| formula | case | functional | remark | core-level Zr 3d5/2 binding energy (from the vacuum level of the adsorbate-free surface, calibrated to one measured line) [eV] |
|---|---|---|---|---|
| hydroxyl-covered monoclinic ZrO2(-111) with a bridging OH density of 4.5 × 10¹⁴ cm⁻² | surface Zr atom (bonded to 6 O, and to C of the adsorbate; 1.2 Å below the adsorbate-free surface's top heavy atom) beside intact adsorbed 1,3-dimethylimidazol-2-ylidene, coverage = 0.75/nm2 | r2SCAN ΔSCF on r2SCAN+rVV10 geometries | its lab check passed, but had no case like this; its calibration, in a metal, may not carry over; a bond of the surface opens; less sure for a transition metal in a compound | 186.22 |